Simulation summary

We ran HSE06 hybrid DFT on a pair made of Se at a substitutional site and Te at a substitutional site in c-silicon (ground-state structure at each charge state q) (remark: a charge isn't stable at this strain) and found that its formation energy relative to the unstrained crystal at +2% biaxial strain in the (001) plane, most stable orientation, defect charge 0 is -377 meV.